Q: What does LAK on r²SCAN geometries give for an In atom (bonded to 6 O at 2.13 to 2.58 Å) in amorphous InGaO_x (In/Ga = 1/1) (defect-free, quenched sample 2) (remark: such values missed their lab check, which had only other elements; a learned potential made the glass)?
A: The quadrupole coupling C_Q of ¹¹⁵In is -170 MHz.

Q: What does r²SCAN give for an H atom (of a hydroxyl; nearest O at 0.981 and 1.74 Å; its O has Zn at 1.97 Å (which has 4 O), In at 2.19 Å (5 O), In at 2.43 Å (4 O)) at interstitial H (charge -1; as a hydroxyl; nearest metals Zn at 2.4 Å, In at 2.5 Å, In at 2.5 Å, In at 2.6 Å and Ga at 2.9 Å) in amorphous InGaZnO4 with a low mass density of 5.53 g cm⁻³ (remark: such values missed their lab check, which had only other elements; a learned potential made the glass; it may ionize in a larger cell; metals trap two of the electrons, and in HSE06 such forms are almost never as stable as charge +1)?
A: The quadrupole coupling C_Q of ²H is 0.241 MHz and the field-gradient asymmetry η is 0.09.